First-principles data

[r2SCAN meta-GGA] Co at the Σ3 (111)[1-10] symmetric tilt grain boundary in bcc W, one solute atom per 0.70 nm² (remark: only its sign was checked against measurements): Rice-Wang change in work of separation per solute atom, solute left in its as-cleaved position (negative if embrittling) = 0.27 eV, ΔW_sep per unit area, no solute redistribution after cleavage = 0.06 J/m2
[rev-vdW-DF2] Ru(C2H5)(ads) → Ru(ads) + C2H5(ads) on Ru(0001): Ru-C bond length in the transition state (breaking bond) = 2.61 Å, magnitude of the imaginary frequency at the transition state in the rigid-slab approximation = 123 cm-1, Bader charge on the adsorbate in the transition state (net) = -0.23 e, change in forward activation energy on including zero-point energy = -0.04 eV
[r²SCAN ΔSCF on r²SCAN+rVV10 geometries] adsorbate-free Mo(110), C atom (in C6H18N3Ti; bonded to 3 H and N; C-N 1.44 Å) of the adsorbed product of the step Ti(NMe2)4 → Ti(NMe2)3* + NMe2*, adsorbate coverage of 0.89 per nm² (remark: not checked against measurements; the product may have lower forms; the hole is probably overscreened in this small cell): ΔBE(C 1s) relative to C bound to 3 H and N in TDMAT vapor, with the surface's pre-adsorption work function φ added = -0.57 eV, final-state (screening) part of the C 1s shift (relative to C bonded to 3 H and N in gaseous Ti(NMe2)4, after adding the adsorbate-free surface's work function) = -1.82 eV
[LAK on r²SCAN geometries] glassy In2O3, O atom (bonded to 3 In; 3.48 Å from the defect) at interstitial H (charge +1; as a hydroxyl; nearest metals In at 2.6 Å, In at 2.6 Å, In at 2.8 Å, In at 2.8 Å and In at 3.5 Å) (remark: such values missed their lab check; a learned potential made the glass): C_Q(¹⁷O) = 4.55 MHz